Calculated properties

HSE06 + SOC predicts that n-type conduction in Ta2Pt3S8 (#55) has a peak relaxation-time-normalized power factor at 300 K of 12 ×10¹⁰ W/(m K² s), a peak relaxation-time-normalized power factor at 600 K of 24 ×10¹⁰ W/(m K² s) and a peak relaxation-time-normalized power factor at 900 K of 32 ×10¹⁰ W/(m K² s).

r2SCAN + SOC predicts that n-type conduction in Cs2PdH4 (#136) has a maximum PF/τ at 300 K with a Seebeck coefficient of at least 100 μV/K in magnitude of 8.5 ×10¹⁰ W/(m K² s).

HSE06 + SOC predicts that holes in ordered Sr0.5Ca0.5MoO4 (#119) (remark: The holes are so heavy that they may hop rather than move in bands, which the calculation assumes) has a peak relaxation-time-normalized power factor at 300 K of 23 ×10¹⁰ W/(m K² s), a peak relaxation-time-normalized power factor at 600 K of 36 ×10¹⁰ W/(m K² s) and a peak relaxation-time-normalized power factor at 900 K of 39 ×10¹⁰ W/(m K² s).

r2SCAN + SOC predicts that holes in monoclinic TmNbO4 has a peak relaxation-time-normalized power factor at 300 K of 10 ×10¹⁰ W/(m K² s), a peak relaxation-time-normalized power factor at 600 K of 25 ×10¹⁰ W/(m K² s) and a peak relaxation-time-normalized power factor at 900 K of 33 ×10¹⁰ W/(m K² s).